According to DFT-PBEsol, CaO3Pd (space group Cmcm, orthorhombic) has a computed maximum bandgap in the neighbourhood of the Fermi energy of 0.727 eV and a computed energy gap between occupied and unoccupied states of 0.727 eV.
According to DFT-HSE06, AsPSr2Zn (space group P21/m, monoclinic) has a formation energy per atom of -1.01 eV atom⁻¹.
According to DFT-r2SCAN, Cu2NiPtSc2Sn2 (space group P-4m2, tetragonal) has a density of 9.021 g/cm3, a mean NN distance of 2.742 Å, a mean bond length at the Pt site for 8-fold coordination of 2.804 Å and a mean bond length at the Ni site for 8-fold coordination of 2.731 Å.
At the DFT-HSE06 level, thoreaulite (O6SnTa2) shows a unit-cell edge length a of 17.27 Å, a lattice constant b of 4.866 Å, a c of 5.566 Å and an angle between the a and c axes of the conventional cell of 91.59 deg.
At the r2SCAN+D4 level, CdSeTe2Zn2 (1 0 0) (space group I-4m2, tetragonal) (film thickness 10.7 Å) shows an ionization potential (IP) of 5.41 eV.
According to DFT-r2SCAN, ordered Ge0.25Si0.75 (1 0 0) (space group P-4m2, tetragonal) (H-capped slab of thickness 9.7 Å) has an ionization potential (IP) of 4.72 eV.
According to rVV10, Ga substituting for Zn (site 1 of 2) in Sn3ZnO4 (space group Amm2) (1 in 4) has a substitution energy E_sub of 0.08 eV.
According to WC, AlCu2Pt (1 1 0) (space group F-43m, cubic) (film thickness 8.4 Å) (remark: doubtful: it includes the strain energy of another functional's geometry) has a specific surface energy of 1.77 J/m^2.